DFT (r2SCAN) run on C-type O3Sc2, platinum hopping between interstitial positions, path: the lowest for long-range travel, charge +2 (remark: a rival form or path lies close; not checked against measurements) finished: minimum eigenvalue of ΔPij = Pij(saddle) − ⟨Pij(ground state)⟩, averaged over orientations, P being the elastic dipole tensor (positive for expansion) = -2.8 eV, middle eigenvalue of ΔP = P_saddle − ⟨P_ground state⟩, with ⟨ ⟩ the average over orientations (positive for lattice expansion) = 8.5 eV, max. principal value of the migration dipole tensor, transition state minus orientational average of the ground state (> 0 for expansion) = 14.5 eV
ωB97X-D3(BJ) run on gas-phase protolysis Cu(iPr-amd) + (CH3)3CNH2 → Cu((CH3)3CNH) + HiPr-amd, HiPr-amd: N,N'-diisopropylacetamidine, iPr-amd: N,N'-diisopropylacetamidinate finished: activation entropy ΔS‡ at 298 K and 1 bar for the singlet pathway from isolated reactants = -196.2 J/(mol K), change in zero-point energy on going from the free reactants to the singlet transition state = -4.7 kJ mol⁻¹
r2SCAN+rVV10 run on anti-aligned CdBr2 bilayer in the AbC AcB registry, stacking written from the bottom layer up, anion sites capitalized (remark: not checked against measurements) finished: electrostatic potential jump from the vacuum below to the vacuum above = -6.1 mV, average electrostatic potential at the top-layer atoms relative to the bottom-layer atoms = -4.2 mV, transferred electron density Δn (bottom layer → top layer) = -0.01 ×10¹² cm⁻²
DFT (r2SCAN) run on 3C-SiC in F-43m, Fe on Si's site, net spin 3 μB at charge +1 and 4 μB at charge 0 (remark: a lower electronic state was found; such values missed their lab check) finished: E_rel (q = +1, from the q = 0 geometry) = 0.26 eV, HR factor, q = +1, starting at the q = 0 geometry = 4.0, effective vibrational quantum ħΩ at charge +1 along the generalized coordinate Q between charge states +1 and 0 = 54 meV, E_rel (q = 0, from the q = +1 geometry) = 0.30 eV, HR factor, q = 0, starting at the q = +1 geometry = 4.4, effective vibrational quantum ħΩ at charge 0 along the generalized coordinate Q between charge states +1 and 0 = 59 meV
r2SCAN on r2SCAN+rVV10 geometries run on Cl:Si0.5Ge0.5(100)-(2×1) with both atoms of every dimer singly Cl-terminated, C atom (in C2H5; bonded to 2 H and C, and to Si of the surface) of reacted AlEt3 (split into C4H10AlCl (with Cl from the slab, with no bond to the surface) and C2H5 (on Si)), surface coverage 0.82 nm⁻² (remark: one random arrangement of the alloy; other products may be lower) finished: Q_Bader of C (ground state) = -0.71 e, Bader charge on core-ionised C, counting the hole's positive charge = -1.43 e, number of electrons gained by the adsorbate on core-hole formation from Bader analysis, which overestimates the charge transfer = 0.31
r2SCAN with semicore states run on amorphous indium gallium oxide with an atomic In:Ga ratio of 1:5, O atom (bonded to 1 In and 2 Ga at 1.85 to 2.08 Å), quenched structure 6, no defects (remark: such values missed their lab check; a learned potential made the glass) finished: electric quadrupole coupling constant C_Q of the O-17 nucleus = 5.46 MHz
RPBE + harmonic transition-state theory on rescaled rev-vdW-DF2 geometries and vibrations run on inward migration of B at the PtSi(011) surface with Si termination, axes b < a < c, 1.3 B atoms/nm², from its most stable site on the surface to that up to 2.37 Å deep (remark: not checked against measurements; metastable, as a structure with a displaced host atom lies lower; a lower route may have been missed; a lower minimum on the outer side makes the barrier from there higher; the saddle leads to a state with a displaced host atom) finished: base-10 logarithm of the rate constant in s⁻¹ at 200 °C = 0.1, base-10 logarithm of the rate constant in s⁻¹ at 300 °C = 2.4, base-10 logarithm of the rate constant in s⁻¹ at 400 °C = 4.0
r2SCAN+rVV10 run on shorted capacitor of tetragonal (P4mm) PbZr0.5Ti0.5O3 (001) between Ru(0001) electrodes, 11 cation planes thick, ending in PbO, ordered alloy, hcp Ru strained to fit the film, single domain, planes counted from the interface that the polarization points away from (remark: not checked against measurements; an interface reacted) finished: electronic density of states D(EF) in cation layer 7 = 0.00019 per eV per cation, electronic density of states D(EF) in cation layer 8 = 0.00079 per eV per cation, electronic density of states D(EF) in cation layer 9 = 0.0045 per eV per cation, electronic density of states D(EF) in cation layer 10 = 0.023 per eV per cation, electronic density of states D(EF) in cation layer 11 = 0.23 per eV per cation
r2SCAN on r2SCAN+rVV10 geometries run on silanol-terminated SiO2 (α-cristobalite, (101) face) with 4.9 single ≡Si–OH sites per nm², C atom (in C4H10O2Sb; bonded to 2 H, O and C; C-O 1.43 Å, C-C 1.51 Å) of the adsorbed product of the step O-H* + Sb(OEt)3 → O-Sb(OEt)2* + EtOH, surface coverage 0.61 nm⁻² (remark: the product may have lower forms; less sure, as electrons probably drifted into a level that the hole pulls down) finished: Bader charge on core-ionised C, counting the hole's positive charge = -0.55 e, number of electrons gained by the adsorbate on core-hole formation from Bader analysis, which overestimates the charge transfer = 0.08
HSE06 ΔSCF on r2SCAN geometries run on amorphous indium zinc oxide with an atomic In:Zn ratio of 1:1, In atom (neighbours O at 2.12, 2.25, 2.26, 2.30 and 2.33 Å; H at 1.79 Å; nearest metal In at 3.15 Å; 1.79 Å from the defect) at interstitial H (charge -1; as H on metal; nearest metals In at 1.8 Å, Zn at 2.6 Å, In at 3.1 Å, Zn at 3.1 Å and Zn at 3.1 Å) (remark: not checked against measurements; a learned potential made the glass; usually not the lowest form at this charge; without the cell's charged background, about 0.2 eV higher per unit of positive charge) finished: In 3d binding energy relative to the average for indium in the defect-free film = -0.40 eV
r2SCAN+rVV10 run on free-standing (011) slab of polar orthorhombic (Pca21) Hf0.5Zr0.5O2 with 8 cation layers, polar axis: c, cation order: alternating Hf/Zr planes, biaxial strain: -3%, adsorbates: none (remark: not checked against measurements; it may have no barrier to the lower form; only metastable) finished: mean cation–O bond length for 2-coordinate O on the negatively polarized surface = 1.99 angstrom, mean QTAIM charge of O coordinated by 2 cations at the negative-polarization surface = -1.24 e, mean cation–O bond length for 3-coordinate O on the negatively polarized surface = 2.09 angstrom, mean QTAIM charge of O coordinated by 3 cations at the negative-polarization surface = -1.30 e
r2SCAN ΔSCF run on amorphous In-Ga-Zn oxide (In:Ga:Zn = 3:2:1), In atom (with a share of the trapped electrons; neighbours O at 2.21, 2.29, 2.35, 2.39 and 2.44 Å; nearest metal In at 3.02 Å; 3.25 Å from the defect) at an O vacancy holding one H (charge -1; as H on metal; the missing O was bonded to 2 In, 1 Ga and 1 Zn; nearest metals Zn at 1.8 Å, Ga at 2.0 Å, In at 2.2 Å, In at 2.6 Å and In at 3.3 Å) (remark: not checked against measurements; a learned potential made the glass; it may ionize in a larger cell; metals trap two of the electrons, and in HSE06 such forms are almost never as stable as charge +1; includes a lasting rearrangement of the glass; without the cell's charged background, about 0.2 eV higher per unit of positive charge) finished: In 3d binding energy relative to the average for indium in the defect-free film = -0.25 eV
ωB97M-V/SMD//B3LYP-D4 run on the third transition state in the aqueous cleavage of the Si-Si bond of Si(SiH3)3-SiH3 (a cluster model of silicon) by water (helped by NH3), 3 further explicit waters, etchant at 1 mol/L, associative path; at this point: H transfer finished: Si-Si WBO (bond to leaving group) = 0.03, net atomic charge of the silicon centre from intrinsic atomic orbitals = 0.49 e, IAO-derived partial atomic charge on the Si being displaced = -0.09 e
DFT (r2SCAN) run on m-O2Zr, substitutional carbon impurity at the oxygen site next to a substitutional gallium impurity at the zirconium site (CO–GaZr), charge state +1, at the O site coordinated by 3 Zr at 2.05–2.16 Å finished: average partial charge from Bader analysis of 2 oxygen atoms 2.0 Å away from the defect center = -1.24 e, net Bader charge of one oxygen atom located 2.2 Å from the centre of the defect = -1.37 e, net Bader charge of one oxygen atom located 2.5 Å from the centre of the defect = -1.35 e, net Bader charge of one zirconium atom located 2.7 Å from the centre of the defect = 2.51 e, net Bader charge of one zirconium atom located 2.9 Å from the centre of the defect = 2.64 e, net Bader charge of one oxygen atom located 2.9 Å from the centre of the defect = -1.36 e
r2SCAN+rVV10 run on O vacancy near the interface of amorphous HfO2 on monolayer WSe2, a-HfO2 side, 5.2 Å from interface 1, site with 4 Hf nearest neighbors (remark: one site in one model; shallow levels aren't counted; a nearby site is lower; a lower state of another sort isn't counted; a lower structure may be missing) finished: stable charge state with the Fermi level at the VBM of monolayer WSe2 = 2 e, lowest-energy charge state when the Fermi level is at the conduction band edge of the WSe2 monolayer = 0.00 e
LAK on r2SCAN geometries run on amorphous In-Ga-Zn-O (In:Ga:Zn = 3:1:1), O atom (bonded to 1 In and 2 Zn; 3.06 Å from the defect) at an O vacancy (charge +2; the missing O was bonded to 2 In and 2 Zn; nearest metals Zn at 2.1 Å, In at 2.2 Å, In at 2.4 Å, Zn at 3.1 Å and In at 3.8 Å) (remark: such values missed their lab check; a learned potential made the glass) finished: electric quadrupole coupling constant C_Q of the O-17 nucleus = 4.37 MHz
rev-vdW-DF2 run on Sc replacing one Si atom at a depth of 3.1 Å in Ni-terminated δ-Ni2Si(100), crystal axes b, a, c in order of increasing length (remark: run without spin, though it may be magnetic; metastable, as a structure with a displaced host atom lies lower) finished: signed vertical distance of Sc above the clean slab's top atoms = -2.92 angstrom, distance of Sc from the ideal lattice position = 0.15 angstrom, shortest Sc–Ni distance = 2.41 angstrom, Bader charge of the scandium atom = 1.31 e, maximal displacement magnitude among host atoms = 0.31 angstrom
DFT (r2SCAN) run on amorphous indium zinc oxide with an atomic In:Zn ratio of 1:5, Zn atom (bonded to 3 O; 3.54 Å from the defect) at an O vacancy with one H 4.0 Å away (charge -1; as H on metal; the missing O was bonded to 4 Zn; the metals nearest to the vacant site are In at 1.9 Å, Zn at 2.0 Å, Zn at 2.0 Å, Zn at 2.0 Å and In at 3.2 Å) (remark: not checked against measurements; a learned potential made the glass; it may ionize in a larger cell; metals trap two of the electrons, and in HSE06 such forms are almost never as stable as charge +1; without the cell's charged background, about 0.2 eV higher per unit of positive charge; with the core hole its sign may differ) finished: Zn 1s binding energy shift in the initial-state approximation, relative to the Zn mean in the pristine film = 0.92 eV, change in the atom's initial-state Zn 1s binding energy on introducing the defect = 0.07 eV
DFT (r2SCAN) run on amorphous In-Ga-Zn oxide (In:Ga:Zn = 1:4:1), O atom (bonded to 1 In and 2 Ga; 3.44 Å from the defect) at interstitial H (charge -1; as H on metal; nearest metals Ga at 1.6 Å, Ga at 2.1 Å, In at 3.1 Å, Ga at 3.3 Å and Ga at 3.4 Å) (remark: such values missed their lab check; a learned potential made the glass; usually not the lowest form at this charge; includes a lasting rearrangement of the glass) finished: electric quadrupole coupling constant C_Q of the O-17 nucleus = 5.08 MHz, quadrupole asymmetry parameter η = 0.53
PBE0-D3(BJ)/SMD//B3LYP-D4 run on Ge-Si bond oxidation by H2O2 + NH3 in water (SiGe, cluster model Ge(SiH3)(OH)2-SiH3), 3 additional explicit water molecules, 1 M preassociated etchant, stepwise oxidation (remark: this method missed its lab check) finished: Gibbs energy of the third transition state relative to the separated reactants (Ge-O forms, O-O breaks and H transfer, 25 °C) = 52.5 kJ/mol
PBEsol ΔSCF on r2SCAN geometries run on rhombohedral perovskite AlLaO3, substitutional magnesium impurity at the aluminum site next to a hydrogen interstitial (Mg_Al–H_i), charge -2, atom: Mg with 6 O at 1.99 to 2.06 Å and 1 H at 2.09 Å, part of the defect (remark: such values missed their lab check, which had only other elements; the frozen core may make Mg's shifts 10 to 20% too large) finished: Mg 2p core-level binding energy shift relative to substitutional Mg on the Al site in charge state -1 = 0.06 eV
DD-RSH-CAM run on cubic La2O3 in Ia-3, substitutional aluminum impurity at the lanthanum site (AlLa), at the 24d position, 6 × O at ⟨d⟩ = 2.45 Å (remark: a further charge may be stable) finished: lowest stable net charge = -2 e
DD-PBE0 on HSE06 geometries run on wurtzite AlN in P63mc, Si on Al's site next to Ti on Al's site, charge +1, spin 1/2, about C1 symmetry, nucleus: Al with 4 N at 1.87 to 1.95 Å, 3.17 Å from the atom with the most spin finished: local spin population from Voronoi analysis = 0.007 electrons
r2SCAN ΔSCF on HSE06 geometries run on SiO2 layer on the 4H-SiC(1-100) surface, O atom (bonded to 2 Si at 1.65 Å with an angle of 116°; bonded to the added Si; 1.6 Å into the amorphous SiO2 from the interface) at Si on C's site (charge 0; 0.2 Å into the amorphous SiO2 from the interface) in a stack (remark: atoms' shifts narrowly missed their lab check; one small model of the interface) finished: ΔEB(O 1s) referenced to the average line position inside the a-SiO2 layer without the defect = -0.88 eV